Computed values

ωB97M-V without VV10//ωB97X-D3(BJ) predicts that gaseous Zn(tBu) (name: (tert-butyl)zinc) has a total dipole moment of 0.66 D. HSE06 on r2SCAN+rVV10 geometries predicts that B-doped layered hexagonal Al0.67Sc0.33N (12.5% of cation sites, layers held flat) (zero stress, one Al26Sc16B6N48 special quasirandom structure (SQS)) (remark: not checked against measurements) has an energy relative to the wurtzite phase of 216.1 meV per formula unit. rev-vdW-DF2//r2SCAN+rVV10 gives the ligand transfer Cl* + CF3COOH → CF3COO* + HCl, which hands CF3COO to a top Ni atom (originally bonded to 5 Cl) on NiCl2(10-14) (1.44 nm² cell) (remark: r2SCAN+rVV10 missed its lab check on barriers; a lower path may exist) a reaction barrier with respect to the adsorbed reactant of 1.04 eV, a transition-state energy relative to the separated reactants of 0.25 eV, a reverse activation energy from the adsorbed products of 0.05 eV and a maximum energy climb along the path through desorption, from any state to a later one of 1.40 eV. LDA predicts that polar orthorhombic Hf0.5Zr0.5O2 (space group 29) with cation-site Sc at 6.25% and compensating O vacancies on 1.56% of the O sublattice (zero stress, one Hf15Zr15Sc2O63 special quasirandom structure (SQS)) (remark: not checked against measurements) has a lattice constant a of 5.187 Å, a lattice constant b of 4.996 Å and a c lattice parameter of 5.024 Å. rev-vdW-DF2 predicts that the dissociation of adsorbed W(C6H6)2 into adsorbed W(C6H6) and C6H6 on the Si-terminated (112) surface of tetragonal WSi2 (remark: this method puts whole depositions too far uphill) has a reaction energy at infinite separation of the adsorbed species of -3.55 eV. r2SCAN-D4//ωB97X-D3(BJ) gives the gas-phase dissociative electron attachment e⁻ + LaMeCl2 → LaMeCl⁻ + Cl (remark: not checked against measurements) a thermodynamic threshold (T = 0 K) of 4.31 eV. r2SCAN + Boltzmann transport with a constant relaxation time gives LuRh4B4 [P42/nmc] (crystal structure from r2SCAN) (remark: this method missed its lab check on Hall coefficients for a constant mean free path) a normal Hall coefficient at 295 K (low field along a, negative for n-type conduction) of -0.454 ×10⁻¹⁰ m³/C, an ordinary Hall resistivity per unit field ρH/B at 295 K for weak B along c (negative for electron-like conduction) of -2.58 ×10⁻¹⁰ m³/C and an ordinary Hall coefficient R0 in the weak-field limit at 295 K, averaged over directions (negative for electron-like carriers) of -1.16 ×10⁻¹⁰ m³/C. a collision-limit estimate on PBE0-D3(BJ) with Lindemann falloff gives the gas-phase reaction MoH2(EtCp)2 → MoH2(EtCp) + EtCp (remark: not checked against measurements; a ground state's spin is unsure; the products need a change of spin) a log10(k_max / s⁻¹) at 300 °C in 100 Pa N2, with k_max an upper bound on the rate constant of -19.8. rev-vdW-DF2 gives the reaction CoO(iPr-amd)* → CoO* + iPr-amd* on Co(0001) (iPr-amd: N,N'-diisopropylacetamidinate) (remark: this method puts whole depositions too far uphill) a reaction energy at infinite separation of the adsorbed species of 0.63 eV. one-shot HSE06 on r2SCAN+rVV10 orbitals and geometries predicts that a free-standing (100) slab of polar orthorhombic (Pca21) HfO2 with 6 cation layers (polar axis c, 1×2 cell, bare, doped with 1 Si for Hf per 51 Å² cell, dopants in the middle layers) (remark: not checked against measurements; includes the doped film's leaving its phase; the k-mesh can miss a band edge) has an ionization potential (IP) at the face with the higher vacuum level of 8.43 eV, an ionisation potential referenced to the lower of the two faces' vacuum levels of 8.34 eV, an electron affinity of the surface with the higher vacuum level of 2.93 eV, an electron affinity of the surface with the lower vacuum level of 2.84 eV and a computed band-gap energy (counting any surface states) of 5.5 eV. r2SCAN+rVV10 predicts that polar orthorhombic ZrO2 (space group 29) with cation-site Ga at 6.25% and compensating O vacancies on 1.56% of the O sublattice ((001) film, +3% biaxial strain, one Zr30Ga2O63 SQS) (remark: the polar phase is strongly distorted) has a Born effective charge Z* of Ga (average) of 3.43 e, a Born effective charge Z* of Zr (average) of 5.33 e and a Born effective charge Z* of O (average) of -2.65 e. HSE06 predicts that V_OH defect (one H inside an O vacancy) in a-In-Ga-Zn-O with In:Ga:Zn = 1:3:6 (3-site average, 2 Ga + 2 Zn coordination, EF = EC, ½O2 and ½H2 references) (remark: a learned potential made the glass; not checked against measurements; some of its traps are shallow in r2SCAN, and may ionise in a larger cell) has an E_form, charge state -1 of 4.19 eV.